wurtzite Al0.67Sc0.33N with Y on 8.33% of the cation sites, (0001) film at -2% biaxial strain, one quasi-random Al28Sc16Y4N48 cell, uniform polarization reversal through the layered hexagonal structure
functional: DFT (LDA)
remark: not checked against measurements
transition-state energy for polarization switching, relative to the initial polar state: 276.0 meV per formula unit
E_reversed − E_initial (dopants fixed in place): 6.1 meV per formula unit

polar orthorhombic (Pca2_1) Hf0.5Zr0.5O2, Sc on 6.25% of cation sites, compensating O vacancies on 1.56% of O sites, uncompensated O vacancies on 3.12% of O sites, cell relaxed to zero stress, single Hf15Zr15Sc2O61 SQS, all units switched together via the tetragonal structure
functional: DFT (LDA)
remark: not checked against measurements
transition-state energy for polarization switching, relative to the initial polar state: 43.1 meV per formula unit
E_reversed − E_initial (dopants fixed in place): 11.5 meV per formula unit
half the switched polarization along c: 52.7 μC cm⁻²

polar orthorhombic (Pca21) HfO2, (111) film at -3% biaxial strain, uniform polarization reversal through the tetragonal structure
functional: DFT-PBEsol
remark: not checked against measurements; the tetragonal structure is distorted
transition-state energy for polarization switching, relative to the initial polar state: 43.7 meV per formula unit
half the switched polarization along c: 60.0 μC cm⁻²

magnesium- and zirconium-codoped wurtzite GaN, with 4.17% and 4.17% of cation sites occupied, respectively, stress-free, single Ga44Mg2Zr2N48 special quasirandom structure, collective polarization reversal through the hexagonal-BN-like intermediate
functional: DFT (r2SCAN)
remark: not checked against measurements
transition-state energy for polarization switching, relative to the initial polar state: 421.2 meV per formula unit
E_reversed − E_initial (dopants fixed in place): 0.8 meV per formula unit
half the switched polarization along c: 130.2 μC cm⁻²

wz-GaN with a cation-site Y concentration of 50%, stress-free, single Ga24Y24N48 special quasirandom structure, collective polarization reversal through the hexagonal-BN-like intermediate
functional: HSE06 on r2SCAN+rVV10 geometries
remark: not checked against measurements
transition-state energy for polarization switching, relative to the initial polar state: 146.6 meV per formula unit

vacancy-compensated Ba-doped Pca2₁ ZrO2, Ba on 3.12% of cation sites and vacancies on 1.56% of O sites, (111) epitaxial film, biaxial strain of +2%, alloy modelled by one Zr31BaO63 SQS, spatially uniform switching where the spacer layers turn polar and the polar layers turn into spacers
functional: DFT (r2SCAN)
remark: not checked against measurements
transition-state energy for polarization switching, relative to the initial polar state: 36.7 meV per formula unit
E_reversed − E_initial (dopants fixed in place): 16.7 meV per formula unit
half the switched polarization along c: 41.3 μC cm⁻²

wz-GaN with a cation-site Sc concentration of 16.7%, (0001) film, ε_xx = ε_yy = -3%, single SQS cell (Ga40Sc8N48), lowest unconstrained switching pathway found, 48 f.u. switched
functional: DFT (LDA)
remark: not checked against measurements
transition-state energy for polarization switching, relative to the initial polar state: 115.9 meV per formula unit

vacancy-compensated B-doped Pca2₁ ZrO2, B on 12.5% of cation sites and vacancies on 3.12% of O sites, cell relaxed to zero stress, single Zr28B4O62 SQS, all units switched together through Pbcm, oxygen penetrating the cation planes
functional: DFT-PBEsol
remark: not checked against measurements; the polar phase is strongly distorted
transition-state energy for polarization switching, relative to the initial polar state: 213.5 meV per formula unit
E_reversed − E_initial (dopants fixed in place): -3.9 meV per formula unit
half the switched polarization along c: 80.0 μC cm⁻²

vacancy-compensated Y-doped Pca2₁ ZrO2, Y on 6.25% of cation sites and vacancies on 1.56% of O sites, uniform switching through the tetragonal structure, (001) film, ε_biax = 0%, one quasirandom Zr30Y2O63 cell
functional: DFT (LDA)
remark: not checked against measurements
transition-state energy for polarization switching, relative to the initial polar state: 27.8 meV per formula unit
E_reversed − E_initial (dopants fixed in place): 13.0 meV per formula unit
half the switched polarization along c: 50.2 μC cm⁻²

polar orthorhombic (Pca2_1) ZrO2, Y on 6.25% of cation sites, compensating O vacancies on 1.56% of O sites, uncompensated O vacancies on 1.56% of O sites, zero stress, single Zr30Y2O62 SQS, lowest-energy unconstrained switching path found, 32 f.u. reversed
functional: HSE06 on r2SCAN+rVV10 geometries
remark: not checked against measurements; a path that begins at a vacancy wasn't tried
transition-state energy for polarization switching, relative to the initial polar state: 33.3 meV per formula unit

polar Pca2₁ HfO2 with cation-site fractions of 12.5% La and 12.5% Ta, cell relaxed to zero stress, single Hf24La4Ta4O64 SQS, all units switched together through Pbcm, oxygen penetrating the cation planes
functional: HSE06 on r2SCAN+rVV10 geometries
remark: not checked against measurements; the polar phase is strongly distorted
transition-state energy for polarization switching, relative to the initial polar state: 171.0 meV per formula unit

vacancy-compensated Y-doped Pca2₁ Hf0.5Zr0.5O2, Y on 6.25% of cation sites and vacancies on 1.56% of O sites, (111) film, ε_xx = ε_yy = +3%, single SQS cell (Hf15Zr15Y2O63), lowest unconstrained switching pathway found, 32 f.u. switched
functional: DFT (r2SCAN)
remark: not checked against measurements
transition-state energy for polarization switching, relative to the initial polar state: 2.2 meV per formula unit

wurtzite AlN with In on 8.33% of the cation sites, with the dopants confined to every second basal plane, stress-free, Al44In4N48 cell, uniform polarization reversal through the layered hexagonal structure
functional: DFT (r2SCAN)
remark: not checked against measurements
transition-state energy for polarization switching, relative to the initial polar state: 291.0 meV per formula unit
E_reversed − E_initial (dopants fixed in place): 0.0 meV per formula unit
half the switched polarization along c: 132.5 μC cm⁻²

vacancy-compensated Gd-doped Pca2₁ Hf0.5Zr0.5O2, Gd on 6.25% of cation sites and vacancies on 1.56% of O sites, (111) film, -1% biaxial strain, Hf15Zr15Gd2O63 SQS cell, homogeneous polarization switching via Pbcm with O crossing the cation planes
functional: r2SCAN+rVV10
remark: not checked against measurements
transition-state energy for polarization switching, relative to the initial polar state: 137.2 meV per formula unit
E_reversed − E_initial (dopants fixed in place): 6.7 meV per formula unit
half the switched polarization along c: 65.1 μC cm⁻²
out-of-plane P_s: 38.3 μC cm⁻²

polar orthorhombic (Pca21) Hf0.5Zr0.5O2 with Mg on 3.12% of the cation sites and compensating vacancies on 1.56% of the O sites, (111) film at 0% biaxial strain, one quasi-random Zr16Hf15MgO63 cell, uniform polarization reversal through the tetragonal structure
functional: DFT (r2SCAN)
remark: not checked against measurements
transition-state energy for polarization switching, relative to the initial polar state: 49.1 meV per formula unit
E_reversed − E_initial (dopants fixed in place): 10.6 meV per formula unit
half the switched polarization along c: 47.8 μC cm⁻²

vacancy-compensated Er-doped Pca2₁ HfO2, Er on 6.25% of cation sites and vacancies on 1.56% of O sites, cell relaxed to zero stress, single Hf30Er2O63 SQS, all units switched together through Pbcm, oxygen penetrating the cation planes
functional: HSE06 on r2SCAN+rVV10 geometries
remark: not checked against measurements
transition-state energy for polarization switching, relative to the initial polar state: 193.6 meV per formula unit

wurtzite AlN with Ca on 25% of the cation sites and Si on 25% of the cation sites, stress-free, one quasi-random Al24Ca12Si12N48 cell, lowest unconstrained path found for polarization reversal in 48 formula units
functional: DFT-PBEsol
remark: not checked against measurements; the path passes a structure below both polar states
transition-state energy for polarization switching, relative to the initial polar state: 26.6 meV per formula unit

vacancy-compensated In-doped Pca2₁ HfO2, In on 6.25% of cation sites and vacancies on 1.56% of O sites, cell relaxed to zero stress, single Hf30In2O63 SQS, all units switched together through Pbcm, oxygen penetrating the cation planes
functional: r2SCAN+rVV10
remark: not checked against measurements
transition-state energy for polarization switching, relative to the initial polar state: 180.3 meV per formula unit
E_reversed − E_initial (dopants fixed in place): 11.9 meV per formula unit
half the switched polarization along c: 68.4 μC cm⁻²

polar orthorhombic (Pca21) HfO2 with Gd on 6.25% of the cation sites and Ta on 6.25% of the cation sites, stress-free, one quasi-random Hf28Gd2Ta2O64 cell, uniform polarization reversal with the polar and spacer layers swapping roles
functional: r2SCAN+rVV10
remark: not checked against measurements; another path to the same state is lower
transition-state energy for polarization switching, relative to the initial polar state: 79.3 meV per formula unit

polar orthorhombic (Pca21) ZrO2 with Y on 12.5% of the cation sites and Nb on 12.5% of the cation sites, stress-free, one quasi-random Zr24Y4Nb4O64 cell, uniform polarization reversal through the tetragonal structure
functional: DFT (r2SCAN)
remark: not checked against measurements
transition-state energy for polarization switching, relative to the initial polar state: 21.2 meV per formula unit
E_reversed − E_initial (dopants fixed in place): -2.3 meV per formula unit
half the switched polarization along c: 49.4 μC cm⁻²

vacancy-compensated Bi-doped Pca2₁ Hf0.5Zr0.5O2, Bi on 12.5% of cation sites and vacancies on 3.12% of O sites, fully relaxed at zero stress, one Hf14Zr14Bi4O62 special quasirandom structure, uniform switching path that exchanges the polar and spacer layers
functional: r2SCAN+rVV10
remark: not checked against measurements
transition-state energy for polarization switching, relative to the initial polar state: 33.2 meV per formula unit
E_reversed − E_initial (dopants fixed in place): 24.2 meV per formula unit
half the switched polarization along c: 39.7 μC cm⁻²

polar orthorhombic (Pca21) HfO2 with Co on 6.25% of the cation sites and compensating vacancies on 3.12% of the O sites, stress-free, one quasi-random Hf30Co2O62 cell, uniform polarization reversal through the tetragonal structure
functional: HSE06 on r2SCAN+rVV10 geometries
remark: not checked against measurements
transition-state energy for polarization switching, relative to the initial polar state: 51.1 meV per formula unit

polar orthorhombic (Pca21) Hf0.5Zr0.5O2 with Sc on 6.25% of the cation sites and F on 3.12% of the anion sites, zero stress, single Hf15Zr15Sc2O62F2 SQS, lowest-energy unconstrained switching path found, 32 f.u. reversed
functional: r2SCAN+rVV10
remark: not checked against measurements
transition-state energy for polarization switching, relative to the initial polar state: 49.7 meV per formula unit

polar orthorhombic (space group No. 29) HfO2 co-substituted with Gd (6.25% of cation sites) and Ti (3.12% of cation sites) plus compensating O-site vacancies (1.56% of O sites), zero stress, single Hf29Gd2TiO63 SQS, lowest-energy unconstrained switching path found, 32 f.u. reversed
functional: DFT (r2SCAN)
remark: not checked against measurements
transition-state energy for polarization switching, relative to the initial polar state: 34.2 meV per formula unit

polar orthorhombic ZrO2 with Si substituting for 6.25% of the cations, (111) epitaxial film, biaxial strain of -1%, alloy modelled by one Zr30Si2O64 SQS, spatially uniform switching where the spacer layers turn polar and the polar layers turn into spacers
functional: DFT (LDA)
remark: not checked against measurements
transition-state energy for polarization switching, relative to the initial polar state: 9.6 meV per formula unit
E_reversed − E_initial (dopants fixed in place): 0.0 meV per formula unit
half the switched polarization along c: 44.6 μC cm⁻²

polar orthorhombic (Pca21) HfO2 with Sr on 3.12% of the cation sites and compensating vacancies on 1.56% of the O sites, (111) film at 0% biaxial strain, one quasi-random Hf31SrO63 cell, uniform polarization reversal through the tetragonal structure
functional: HSE06 on r2SCAN+rVV10 geometries
remark: not checked against measurements; the tetragonal structure is distorted
transition-state energy for polarization switching, relative to the initial polar state: 63.7 meV per formula unit

ferroelectric orthorhombic (Pca2_1) ZrO2 with 3.12% uncompensated oxygen vacancies (per O site), stress-free Zr32O62 supercell, lowest-barrier unconstrained polarization reversal pathway found in 32 f.u.
functional: HSE06 on r2SCAN+rVV10 geometries
remark: not checked against measurements; a path that begins at a vacancy wasn't tried
transition-state energy for polarization switching, relative to the initial polar state: 41.1 meV per formula unit

polar orthorhombic (space group No. 29) HfO2 co-substituted with Y (3.12% of cation sites) and Gd (3.12% of cation sites) plus compensating O-site vacancies (1.56% of O sites), fully relaxed at zero stress, one Hf30YGdO63 special quasirandom structure, uniform switching path that exchanges the polar and spacer layers
functional: DFT-PBEsol
remark: not checked against measurements; another path to the same state is lower
transition-state energy for polarization switching, relative to the initial polar state: 91.2 meV per formula unit

wurtzite Al0.83Sc0.17N with Y on 12.5% of the cation sites, stress-free, one quasi-random Al34Sc8Y6N48 cell, uniform polarization reversal through the layered hexagonal structure
functional: HSE06 on r2SCAN+rVV10 geometries
remark: not checked against measurements
transition-state energy for polarization switching, relative to the initial polar state: 139.0 meV per formula unit

polar orthorhombic (Pca21) HfO2 with Al on 12.5% of the cation sites and F on 6.25% of the anion sites, zero stress, single Hf28Al4O60F4 SQS, lowest-energy unconstrained switching path found, 32 f.u. reversed
functional: DFT (r2SCAN)
remark: not checked against measurements; a more distorted form of the stress-free polar phase is lower
transition-state energy for polarization switching, relative to the initial polar state: 32.6 meV per formula unit

polar orthorhombic HfO2 with Ti substituting for 6.25% of the cations, (001) epitaxial film, biaxial strain of -1%, alloy modelled by one Hf30Ti2O64 SQS, spatially uniform switching where the spacer layers turn polar and the polar layers turn into spacers
functional: HSE06 on r2SCAN+rVV10 geometries
remark: not checked against measurements
transition-state energy for polarization switching, relative to the initial polar state: 77.4 meV per formula unit

polar orthorhombic (Pca21) ZrO2 with Ge on 12.5% of the cation sites, with the dopants clustered on neighbouring sites, stress-free, Zr28Ge4O64 cell, lowest unconstrained path found for polarization reversal in 32 formula units
functional: DFT (r2SCAN)
remark: not checked against measurements
transition-state energy for polarization switching, relative to the initial polar state: 5.4 meV per formula unit